Calculated properties

α-Al2O3 (R-3c), P on Al's site, charge +1, spin 1/2, about C3 symmetry; DD-PBE0 on HSE06 geometries (remark: this charge is never the stable one); total spin-up minus spin-down population of the Al atoms 0.02 electrons; total spin-up minus spin-down population of the O atoms 0.50 electrons; total spin-up minus spin-down population of the P atoms 0.48 electrons
alpha-quartz SiO2 (P3221), Al on Si's site next to Ge on Si's site, charge 0, spin 1/2, about C1 symmetry; r2SCAN on HSE06 geometries (remark: HSE06, which gave the structure, may spread the hole too far); total spin-up minus spin-down population of the Al atoms -0.01 electrons; total spin-up minus spin-down population of the Ge atoms -0.01 electrons; total spin-up minus spin-down population of the O atoms 1.03 electrons; total spin-up minus spin-down population of the Si atoms -0.01 electrons
wurtzite AlN (P6₃mc, #186), arsenic dopant on an aluminum site, spin-1/2 center with charge -3 and roughly C1 symmetry; DD-PBE0 on HSE06 geometries (remark: this charge is never the stable one); total spin-up minus spin-down population of the Al atoms 0.16 electrons; total spin-up minus spin-down population of the As atoms 0.46 electrons; total spin-up minus spin-down population of the N atoms 0.38 electrons
InGaZnO₄ (P2/m, #10), complex formed by an aluminum dopant on a gallium site and a zinc-on-gallium antisite, Ga/Zn row ordering, q = 0, S = 1/2, near-Cs symmetry; PBEsol on HSE06 geometries; total spin-up minus spin-down population of the Al atoms -0.01 electrons; total spin-up minus spin-down population of the Ga atoms 0.00 electrons; total spin-up minus spin-down population of the In atoms 0.00 electrons; total spin-up minus spin-down population of the O atoms 0.91 electrons; total spin-up minus spin-down population of the Zn atoms 0.10 electrons